Computed values

Crystal & Space group & Functional & Remark & ΔE_f [eV/atom] & measured \\
\hline
CdSnSi₂O₇ & C2, no. 5 & DFT-LDA & doubtful: it includes the strain energy of another functional's geometry & -2.4 & - \\
La₂NiZnSb₄ & P4̄m2, no. 115 & DFT (PBEsol) & - & -0.8 & - \\
GaAlSb₂ & F4̄3m, no. 216 & PW91 & doubtful: it includes the strain energy of another functional's geometry & -0.2 & - \\
Zn5S4Se & R3m & vdW-DF-cx & - & -0.9 & - \\
NaCu₇O₄ & C2/m, no. 12 & PBE+D4 & doubtful: it includes the strain energy of another functional's geometry & -0.5 & - \\
MnP-type cobalt arsenide & - & PET-OMat-S (machine-learned potential) & - & -0.3 & formation enthalpy -40.6 kJ/mol, or -0.21 eV/atom (298.15 K) \\
Ga₃PAs₂ & P6₃mc, no. 186 & PET-OMAD-S (machine-learned potential) & - & -0.3 & - \\
Cd₃Zn₃TeS₂Se₃ & P31m, no. 157 & DFT-LDA & - & -0.5 & - \\
NbW₃S₈ & P6₃/mmc, no. 194 & MACE-MPA-0 (machine-learned potential) & doubtful: it includes the strain energy of another functional's geometry & -0.8 & - \\
Sc3AlN4 & C2/m & DFT (PBEsol) & - & -1.8 & - \\
RuO2 & Fm-3m & DFT (PBE) & doubtful: it includes the strain energy of another functional's geometry & -0.8 & RuO2 (P42/mnm): formation enthalpy -72.8 kcal/mol (298 K) \\
Ru6PtNiSi4 & Pm & DFT (r2SCAN) & doubtful: it includes the strain energy of another functional's geometry & -0.4 & - \\
KScHf₂O₆ & I4̄2m, no. 121 & DFT (r2SCAN) & - & -3.4 & - \\
Pb₂SeS & P4̄m2, no. 115 & DFT (PBEsol) & - & -0.3 & - \\
PdNi₃Si₄ & Pm, no. 6 & revPBE & - & -0.4 & - \\
CsLiS & P6₃/mmc, no. 194 & DFT (PBEsol) & - & -1.2 & - \\
RuNiSi₂ & Pmn2₁, no. 31 & DFT (PBEsol) & doubtful: it includes the strain energy of another functional's geometry & -0.6 & - \\
Ba₂ZrTiO₆ & Fm3̄m, no. 225 & DFT (PBEsol) & - & -3.3 & - \\
AlGa₂N₃ & P3m1, no. 156 & DFT (PBEsol) & doubtful: it includes the strain energy of another functional's geometry & -0.9 & - \\
Zn₂SnGeO₆ & R3, no. 146 & MACE-MPA-0+D3(BJ) (machine-learned potential) & - & -1.7 & - \\
PbSb2Nb2O9 & I4/mmm & PBE+D3(BJ) & - & -2.0 & - \\
MgZnO₂ & P3m1, no. 156 & r2SCAN+D3(BJ) & doubtful: it includes the strain energy of another functional's geometry & -2.3 & - \\
VSnS₄ & P3̄m1, no. 164 & PBE+D3(BJ) & - & -0.7 & - \\
GeSb₂SeTe₃ & R3m, no. 160 & rVV10 & doubtful: it includes the strain energy of another functional's geometry & 0.0 & - \\